| compound | space group | case | method | remark | result |
|---|---|---|---|---|---|
| wurtzite Al0.75Sc0.25N with La on 4.17% of the cation sites | - | stress-free, one quasi-random Al34Sc12La2N48 cell | HSE06 | - | static permittivity perpendicular to c (at fixed strain) 9.71; static permittivity along c (at fixed strain) 12.81 |
| InGaZnO₄ in the amorphous phase | - | 24 In atoms, defect-free, quenched sample 3 | r²SCAN | such values missed their lab check, which had only other elements; a learned potential made the glass | mean size of the quadrupole coupling C_Q of ¹¹⁵In (over all) 202 MHz; mean size of the quadrupole coupling C_Q of ¹¹⁵In (over the 12 bonded to 5 O) 197 MHz; mean size of the quadrupole coupling C_Q of ¹¹⁵In (over the 12 bonded to 6 O) 207 MHz |
| isolated neutral Al–Ag atom pair | - | lowest electronic state found, relative to the separate atoms | scalar-relativistic Hartree-Fock | not checked against measurements | interaction energy (1.1 Å apart) 64.74 eV; interaction energy (1.2 Å apart) 41.07 eV; interaction energy (1.3 Å apart) 26.48 eV; interaction energy (1.4 Å apart) 17.33 eV; interaction energy (1.5 Å apart) 11.46 eV; interaction energy (1.6 Å apart) 7.603 eV |
| amorphous Si₃N₄ with 4.3×10¹⁴ cm⁻² NH₂ and 4.3×10¹⁴ cm⁻² NH | - | HfI4 adsorbed on a full inhibitor layer of acetic acid (bound by AcOH + NH2* → C2H3O2* + NH3; 4.3 per nm²), less one molecule per cell,, 1.16 nm² cell | rev-vdW-DF2//r2SCAN+rVV10 | not checked against measurements; one patch of a glass that a learned potential made; the slab has a lower form | molecular adsorption energy (negative if bound) -1.44 eV |
| nitrogen vacancy (V_N) in the vicinity of the Al₂O₃/Al₀.₂₅Ga₀.₇₅N(0001) interface | - | 4.0 Å into the Al0.25Ga0.75N from interface 1, the Ga face, (0001), of Al0.25Ga0.75N against Al2O3, total charge +2, reaction: H in the N vacancy → the vacancy + H on a nearby anion | HSE06 | one path at one site in one model; the products have a lower arrangement; not checked against measurements | reverse barrier 0.81 eV; reaction energy (final less initial state) 1.51 eV |
| H₂S on fluorinated α-Al₂O₃(0001) with 5.1 nm⁻² terminal F and 5.1 nm⁻² bridging F | - | coverage 0.73 per nm², intact | rev-vdW-DF2//r2SCAN+rVV10 | not checked against measurements | adsorption energy (negative if bound) -0.58 eV |
| amorphous In-Ga-Zn oxide (In:Ga:Zn = 3:1:2) | - | In atom (bonded to 5 O; 3.79 Å from the defect) at an O vacancy (charge 0; the missing O was bonded to 3 In; nearest metals In at 1.3 Å, In at 1.9 Å, In at 2.6 Å, In at 3.6 Å and Zn at 3.8 Å) | HSE06 on r2SCAN geometries | such values missed their lab check, which had only other elements; a learned potential made the glass | quadrupole coupling C_Q of ¹¹⁵In 184 MHz |
| monoclinic ZrO2 | P21/c | Ge on Zr's site next to a vacancy of O, in its lowest form at each charge | DD-r2SCAN | the supercell may bias an open shell's anisotropy; not checked against measurements | slope of the formation energy with tensile biaxial strain in the (001) plane (charge -1, Fermi level at the valence band top) -61 meV/%; slope of the formation energy with tensile strain under uniaxial stress along [100] (charge -1, Fermi level at the valence band top) -81 meV/% |
| the gas-phase dissociative ionization e⁻ + ZrEt → Zr⁺ + C2H5 + 2 e⁻ | - | - | ωB97M-V//ωB97X-D3(BJ) | not checked against measurements; a ground state's spin is unsure; an atom's spin-orbit lowering may be too small | thermochemical threshold energy at 0 K 8.89 eV |
| uncovered (110) face of molybdenum | - | surface Mo atom (bonded to 10 Mo, and to C and O of the adsorbate; 0.1 Å above the adsorbate-free surface's top heavy atom) beside reacted CO2 (split into O (on Mo) and CO (on Mo)), coverage 0.89 per nm² | r2SCAN+rVV10 | other products may be lower | shortest bond length Mo-Mo 2.62 Å; longest bond length Mo-Mo 3.18 Å; bond length Mo-C (to the adsorbate) 2.22 Å; bond length Mo-O (to the adsorbate) 2.26 Å |
| GaN | P6₃mc | wurtzite structure, in tension along [2-1-13], other stresses relaxed | r²SCAN | - | distance between the Ga-N neighbours that the load stretches most (at 12.5% tensile strain) 2.066 Å; distance between the Ga-N neighbours that the load stretches most (at 15% tensile strain) 2.098 Å; distance between the Ga-N neighbours that the load stretches most (at 17.5% tensile strain) 2.135 Å; distance between the Ga-N neighbours that the load stretches most (at 20% tensile strain) 2.202 Å; distance between the Ga-N neighbours that the load stretches most (at 21.2% tensile strain) 2.255 Å; distance between the Ga-N neighbours that the load stretches most (at 22.5% tensile strain) 2.535 Å |
| the reaction WOI* → WO* + I* on W(110) | - | - | rev-vdW-DF2 | this method puts whole depositions too far uphill | reaction energy (each species adsorbed separately) 0.29 eV |
| gas-phase DI process e⁻ + SiCl₃(NiPr₂) → 2e⁻ + SiCl₃⁺ + NiPr₂ | - | - | ωB97M-V//ωB97X-D3(BJ) | not checked against measurements | thermochemical threshold energy at 0 K 11.94 eV |
| interstitial carbon in a stack of amorphous Al₂O₃ sandwiched between Mo(110) electrodes | - | 1.3 Å from the electrode's outer plane at interface 1, 8.9×10¹³ per cm² | HSE06 | one site in one model | number of Bader electrons that the electrode gains from the defect -1.02; Bader charge of the C atom -2.01 e |
| wurtzite AlN with Ca on 16.7% of the cation sites and Zr on 16.7% of the cation sites | - | (0001) film at -3% biaxial strain, one quasi-random Al32Ca8Zr8N48 cell, single domain | LDA | not checked against measurements | elastic constant C11 272 GPa; elastic constant C12 143 GPa; elastic constant C13 131 GPa; elastic constant C33 277 GPa; elastic constant C44 55 GPa |
| Cu₂O(100) surface bearing 5.6 bridging OH groups per nm², representing the native oxide of copper | - | reaction O-[C4H12NSi]* + Hf(NMe2)4 → O-Hf(NMe2)3* + [C4H12NSi]NMe2 (Hf(NMe2)4 = tetrakis(dimethylamido)hafnium) at a full inhibitor layer of bis(dimethylamino)dimethylsilane (bound by SiMe2(NMe2)2 + H* → SiC4H12N* + C2H7N; 1.4 per nm²), 1.43 nm² cell, gas at 10 Pa | transition-state theory on rev-vdW-DF2//r2SCAN+rVV10 | not checked against measurements; a higher saddle may lie on the way; an unconfirmed saddle; other bonds change too; with estimated vibrations | log10 of the net rate per site in s⁻¹, ignoring competing reactions (150 °C) -18.6; log10 of the net rate per site in s⁻¹, ignoring competing reactions (250 °C) -16.1; log10 of the net rate per site in s⁻¹, ignoring competing reactions (350 °C) -14.4 |
| Al | - | Ag_Al-V_Al, in the lowest form on its migration path | r²SCAN | the same calculation in PBEsol missed its lab check | lowest principal value of the elastic dipole (positive if it expands the crystal) -2.0 eV; middle principal value of the elastic dipole (positive if it expands the crystal) -1.6 eV; highest principal value of the elastic dipole (positive if it expands the crystal) -1.4 eV |
| Cu | Fm-3m | cleavage through a sheet of La on Cu sites in the (111) plane, 4.52 La per nm² or 1 per 4 primitive cells of the plane, neutral cell, cut between atomic planes 2.06 Å apart | r2SCAN+rVV10 on r2SCAN geometries | the same calculation in r2SCAN missed its lab check; the guests by themselves already part the crystal | change in the relaxed work of separation per La atom (its segregation energy from the crystal to the new surface, negative if it embrittles) -2.57 eV; relative change in the relaxed work of separation (from the pure crystal's) -50.1 % |
| amorphous gallium zinc oxide with an atomic Ga:Zn ratio of 1:5 | - | O atom (bonded to 4 Zn; 3.16 Å from the defect) at an O vacancy (charge +2; the missing O was bonded to 1 Ga and 2 Zn; nearest metals Zn at 2.3 Å, Zn at 2.6 Å, Zn at 2.7 Å, Zn at 2.7 Å and Ga at 3.1 Å) | LAK on r2SCAN geometries | such values missed their lab check; a learned potential made the glass; includes a lasting rearrangement of the glass | quadrupole coupling C_Q of ¹⁷O -2.42 MHz |
| polar o-Hf₀.₅Zr₀.₅O₂ with 12.5% of the cations replaced by Ce | - | (001) film at +2% biaxial strain, one quasi-random Hf14Zr14Ce4O64 cell | r²SCAN | not checked against measurements | lattice constant a 5.411 Å; lattice constant b 5.207 Å; lattice constant c 5.080 Å |
| Ni(dmap) adsorbed on Si-terminated NiSi2(111) | - | dmap: 1-dimethylamino-2-propoxide | r2SCAN+rVV10//rev-vdW-DF2 | the same calculation in rev-vdW-DF2 missed its lab check | formation energy (against Ni(s), CH4(g), H2O(g), NH3(g) and H2(g)) 2.54 eV |
| the second transition state in the aqueous cleavage of the Si-Ge bond of SiF3-GeH3 (a cluster model of SiGe) by OH⁻ | - | 3 further explicit waters, etchant at 1 mol/L, associative path; at this point: 2 H transfers | ωB97M-V/SMD//B3LYP-D4 | - | Si-Ge Wiberg bond order (bond to the leaving group) 0.88; intrinsic atomic orbital charge on the central Si 1.70 e; intrinsic atomic orbital charge on the leaving Ge 0.12 e |
| wurtzite GaN with Mg on 25% of the cation sites and Zr on 25% of the cation sites | - | stress-free, one quasi-random Ga24Mg12Zr12N48 cell | r2SCAN+rVV10 | - | effective coordination number of N 3.9; mean bond length of N 2.012 Å |
| amorphous RhSi | - | melt-quenched | PBEsol | not fully relaxed; a learned potential made the glass | shortest distance from Rh to the nearest Rh 2.65 Å; shortest distance from Rh to the nearest Si 2.25 Å; shortest distance from Si to the nearest Si 2.36 Å |